r2SCAN run on interface between a-Ti0.7Sc0.3O1.85 and In2AsP (remark: a learned potential made the glass; this method failed its lab check) finished: insulator density = 3.511 g/cm³, insulator's optical permittivity = 4.641
r2SCAN run on interface between a-AlO0.6N0.6 and WSe2 monolayer (remark: a learned potential made the glass; this method failed its lab check) finished: insulator density = 3.007 g/cm³, insulator's optical permittivity = 3.534
r2SCAN run on interface between a-Al0.8Ta0.2O1.7 and Ga2AsP (remark: a learned potential made the glass; this method failed its lab check) finished: insulator density = 4.182 g/cm³, insulator's optical permittivity = 2.951
r2SCAN run on interface between a-Al0.8Ge0.2O1.6 and GaN (remark: a learned potential made the glass) finished: insulator density = 3.375 g/cm³, insulator's optical permittivity = 2.780
r2SCAN run on interface between a-Al0.7Hf0.3ON0.43 and 4H-SiC (remark: a learned potential made the glass) finished: insulator density = 5.503 g/cm³, insulator's optical permittivity = 3.869
r2SCAN run on interface between a-Ti0.8Hf0.2O2 and MoS2 monolayer (remark: a learned potential made the glass; this method failed its lab check) finished: insulator density = 4.379 g/cm³, insulator's optical permittivity = 4.513
r2SCAN run on interface between a-Al0.9Si0.1O1.55 and WS2 monolayer (remark: a learned potential made the glass; this method failed its lab check) finished: insulator density = 2.859 g/cm³, insulator's optical permittivity = 2.587
r2SCAN run on interface between a-Al0.8Y0.2O1.5 and GaSb (remark: a learned potential made the glass; this method failed its lab check) finished: insulator density = 3.554 g/cm³, insulator's optical permittivity = 2.969
r2SCAN run on interface between a-Al0.9Si0.1O0.94N0.4 and 4H-SiC (remark: a learned potential made the glass) finished: insulator density = 2.980 g/cm³, insulator's optical permittivity = 3.144
r2SCAN run on amorphous Al0.9Ga0.1O1.5 on 4H-SiC (remark: a learned potential made the glass) finished: insulator density = 3.172 g/cm³, insulator's optical permittivity = 2.747
r2SCAN run on interface between a-Al0.9Ta0.1O1.6 and InGaSb2 (remark: a learned potential made the glass; this method failed its lab check) finished: insulator density = 3.754 g/cm³, insulator's optical permittivity = 2.881
r2SCAN run on interface between a-Mg2Nb2O7 and GaAs (remark: a learned potential made the glass; this method failed its lab check) finished: insulator density = 3.827 g/cm³, insulator's optical permittivity = 3.555
r2SCAN run on interface between a-Sc0.8Ba0.2O1.4 and GaN (remark: a learned potential made the glass) finished: insulator density = 3.950 g/cm³, insulator's optical permittivity = 3.772
r2SCAN run on interface between a-Al0.7Mg0.3O1.35 and GaSb (remark: a learned potential made the glass; this method failed its lab check) finished: insulator density = 2.900 g/cm³, insulator's optical permittivity = 2.679
r2SCAN run on interface between a-Sc0.9Si0.1O1.55 and SiGe3 (remark: a learned potential made the glass; this method failed its lab check) finished: insulator density = 3.573 g/cm³, insulator's optical permittivity = 3.965
r2SCAN run on interface between a-Ba0.6Al0.4O1.2 and Si (remark: a learned potential made the glass; this method failed its lab check) finished: insulator density = 4.589 g/cm³, insulator's optical permittivity = 3.132
r2SCAN run on interface between a-TiO2 and InP (remark: a learned potential made the glass; this method failed its lab check) finished: insulator density = 3.211 g/cm³, insulator's optical permittivity = 4.547
r2SCAN run on interface between a-Ti0.8Ga0.2O1.9 and InGaAs2 (remark: a learned potential made the glass; this method failed its lab check) finished: insulator density = 3.468 g/cm³, insulator's optical permittivity = 4.238
r2SCAN run on interface between a-Sc0.8Y0.2O1.5 and Si (remark: a learned potential made the glass; this method failed its lab check) finished: insulator density = 3.964 g/cm³, insulator's optical permittivity = 4.059
r2SCAN run on interface between a-Al0.9Ta0.1O1.6 and InP (remark: a learned potential made the glass; this method failed its lab check) finished: insulator density = 3.754 g/cm³, insulator's optical permittivity = 2.881
r2SCAN run on interface between a-Al0.7Ta0.3O1.8 and 4H-SiC (remark: a learned potential made the glass) finished: insulator density = 4.653 g/cm³, insulator's optical permittivity = 3.093
r2SCAN run on interface between a-Sc0.7La0.3O1.5 and 4H-SiC (remark: a learned potential made the glass) finished: insulator density = 4.489 g/cm³, insulator's optical permittivity = 4.085
r2SCAN run on interface between a-Sc0.8Al0.2O1.5 and Si (remark: a learned potential made the glass; this method failed its lab check) finished: insulator density = 3.555 g/cm³, insulator's optical permittivity = 3.908
r2SCAN run on amorphous Sr0.7Si0.3O1.3 on 4H-SiC (remark: a learned potential made the glass) finished: insulator density = 3.875 g/cm³, insulator's optical permittivity = 2.813